DFT results

compound, system, method, remark, result
gaseous Zr(MeCp), name: (methylcyclopentadienyl)zirconium, CCSD(T)//ωB97X-D3(BJ), not checked against measurements; a ground state's spin is unsure, vertical IP 5.33 eV; IE_ad 5.33 eV; EA_v 0.84 eV; adiabatic electron affinity 0.89 eV
reaction Ti(N(CH3)2)2N* + H* → Ti(N(CH3)2)N* + HN(CH3)2* on N/Ti-terminated TiN(100), -, harmonic transition-state theory on optB88-vdW//rev-vdW-DF2, "the same calculation in rev-vdW-DF2 missed its lab check on barriers; the saddle is only one stage's, and another may be higher; DFT didn't follow the whole path", "log10 of the forward rate constant in s⁻¹ at 200 °C, per site at unit coverages -4.4; log10 of the forward rate constant in s⁻¹ at 300 °C, per site at unit coverages -1.2; log10 of the forward rate constant in s⁻¹ at 400 °C, per site at unit coverages 1.0; log₁₀(k_−1/s⁻¹), reverse step, per site with θ = 1 for each reacting adsorbate, T = 300 °C 8.7"
zinc blende Ga0.75Sc0.25N with O on 6.25% of the anion sites and compensating vacancies on 2.08% of the cation sites, "stress-free, one quasi-random Ga35Sc12N45O3 cell", HSE06 on r2SCAN+rVV10 geometries, not checked against measurements, "valence band offset relative to the wurtzite phase (anion-aligned) 0.05 eV; CBO with respect to the wurtzite phase (anion-aligned, positive if higher than in wurtzite) -0.21 eV"
added Al atom in a-Zr2Al2O7, Fermi level at mid-gap, PBEsol on r2SCAN geometries, not checked against measurements; a learned potential made the glass, minimum-energy charge state q 3 e